Calculated properties

crystal; space group; case; functional; remark; result
tetragonal perovskite PbTiO3; -; substitutional Ga impurity at the Pb site, chemical potentials referenced to the elemental phases; r²SCAN with HSE06 band edges; not checked against measurements; "formation energy with Fermi level in mid gap 0.28 eV; most stable charge with Fermi level in mid gap 1 e"
beta-Si3N4; -; substitutional Sb impurity at the Si site, chemical potentials referenced to the elemental phases; HSE06; not checked against measurements; "formation energy with Fermi level in mid gap 6.76 eV; most stable charge with Fermi level in mid gap 1 e; formation energy with Fermi level at valence band top (charge +1) 3.88 eV; formation energy with Fermi level at valence band top (charge -1) 9.69 eV; formation energy with Fermi level at valence band top (charge -3) 19.80 eV"
A-La2O3; -; substitutional Mo impurity at the La site, chemical potentials referenced to the elemental phases; r²SCAN with HSE06 band edges; not checked against measurements; "formation energy with Fermi level in mid gap 4.84 eV; most stable charge with Fermi level in mid gap 2 e"
tetragonal perovskite BaTiO3; -; substitutional Co impurity at the Ba site, chemical potentials referenced to the elemental phases; r²SCAN with HSE06 band edges; "the perfect host is probably unstable at 0 K; not checked against measurements"; "formation energy with Fermi level in mid gap 5.43 eV; most stable charge with Fermi level in mid gap 1 e"
3C-SiC; -; substitutional P impurity at the Si site, chemical potentials referenced to the elemental phases; r²SCAN with HSE06 band edges; not checked against measurements; "formation energy with Fermi level in mid gap 0.31 eV; most stable charge with Fermi level in mid gap 1 e"
B-Nb2O5; C2/c, #15; substitutional Si impurity at the Nb site, chemical potentials referenced to the elemental phases; HSE06; "a hybrid suits this metal reservoir poorly; not checked against measurements"; "formation energy with Fermi level in mid gap 3.08 eV; most stable charge with Fermi level in mid gap -1 e; formation energy with Fermi level at valence band top (charge +3) -1.97 eV; formation energy with Fermi level at valence band top (charge -1) 5.17 eV"
α-SnO; -; substitutional Ba impurity at the Sn site, chemical potentials referenced to the elemental phases; HSE06; "an unsure finite-size correction; not checked against measurements"; "formation energy with Fermi level in mid gap -2.77 eV; most stable charge with Fermi level in mid gap 0.00 e; formation energy with Fermi level at valence band top (charge 0) -2.77 eV"
2H-WSe2; -; substitutional I impurity at the Se site, chemical potentials referenced to the elemental phases; rev-vdW-DF2 with HSE06 band edges; not checked against measurements; "formation energy with Fermi level in mid gap 1.86 eV; most stable charge with Fermi level in mid gap 1 e"
α-AlF3; R-3c, #167; substitutional Fe impurity at the Al site, chemical potentials referenced to the elemental phases; HSE06; "a hybrid suits this metal reservoir poorly; not checked against measurements"; "formation energy with Fermi level in mid gap 4.49 eV; most stable charge with Fermi level in mid gap 0.00 e; formation energy with Fermi level at valence band top (charge +2) 3.45 eV; formation energy with Fermi level at valence band top (charge +1) 3.53 eV; formation energy with Fermi level at valence band top (charge 0) 4.49 eV; formation energy with Fermi level at valence band top (charge -1) 11.01 eV"
c-BN; -; Ru interstitial, chemical potentials referenced to the elemental phases; HSE06; "a lower state may be missing; a hybrid suits this metal reservoir poorly; not checked against measurements"; "formation energy with Fermi level in mid gap 17.00 eV; most stable charge with Fermi level in mid gap 2 e; formation energy with Fermi level at valence band top (charge +2) 11.21 eV; formation energy with Fermi level at valence band top (charge +1) 14.83 eV"
ferroelectric LiTaO3; -; substitutional Cu impurity at the Li site, chemical potentials referenced to the elemental phases; r²SCAN with HSE06 band edges; not checked against measurements; "formation energy with Fermi level in mid gap 3.34 eV; most stable charge with Fermi level in mid gap 1 e"
ordered In0.125Al0.875N; Cm, #8; substitutional Ge impurity at the Al site, chemically ordered alloy, 4b position with a first shell of 4 N at a mean radius of 1.89 Å, each μ fixed at its elemental-phase value; rev-vdW-DF2 with HSE06 band edges; not checked against measurements; "formation energy with Fermi level in mid gap 2.60 eV; most stable charge with Fermi level in mid gap 1 e"
ZrO2; P42/nmc, #137; substitutional Nb impurity at the Zr site, chemical potentials referenced to the elemental phases; HSE06; "a hybrid suits this metal reservoir poorly; not checked against measurements"; "formation energy with Fermi level in mid gap 1.98 eV; most stable charge with Fermi level in mid gap 1 e; formation energy with Fermi level at valence band top (charge +1) -0.89 eV; formation energy with Fermi level at valence band top (charge 0) 3.25 eV; formation energy with Fermi level at valence band top (charge -1) 7.90 eV"
ordered Ge0.25Si0.75; P-4m2, #115; substitutional K impurity at the Si site, ordered alloy, 2g site coordinated by 2 Si and 2 Ge (mean distance 2.38 Å), elemental reservoirs; r²SCAN with HSE06 band edges; "not converged with the cell's size; not checked against measurements"; "formation energy with Fermi level in mid gap 4.15 eV; most stable charge with Fermi level in mid gap 0.00 e"
rutile TiO2; P42/mnm; interstitial P, with the pure elements as reservoirs; rev-vdW-DF2 with HSE06 band edges; "a lower state may be missing; an unsure finite-size correction; not checked against measurements"; "formation energy with Fermi level in mid gap -4.17 eV; most stable charge with Fermi level in mid gap 5 e"
wurtzite AlN; P63mc, #186; substitutional W impurity at the Al site, chemical potentials referenced to the elemental phases; r²SCAN with HSE06 band edges; not checked against measurements; "formation energy with Fermi level in mid gap 5.30 eV; most stable charge with Fermi level in mid gap 1 e"